Calculated properties

β-Si3N4(0001) surface with 6.0 NH2 and 6.0 NH groups per nm², surface N atom (bonded to H and Si, and to Si of the adsorbate; donating an H bond to N; 0.1 Å above the adsorbate-free surface's top heavy atom) beside the adsorbed product of the step N-H* + SiH(NMe2)3 → N-SiH(NMe2)2* + HNMe2, adsorbed at a surface density of 0.67 × 10¹⁴ per cm² by r2SCAN ΔSCF on r2SCAN+rVV10 geometries (remark: its lab check passed, but had no case like this; the product may have lower forms) → N 1s XPS peak position on a binding-energy scale zeroed at the adsorbate-free surface's vacuum level and calibrated with one measured line 401.41 eV, nitrogen 1s core-electron binding energy shift (ΔCEBE) from the same level in the substrate 0.99 eV, initial-state N 1s chemical shift referenced to the substrate signal 0.56 eV, final-state (screening) contribution to the N 1s binding energy shift from the substrate line 0.43 eV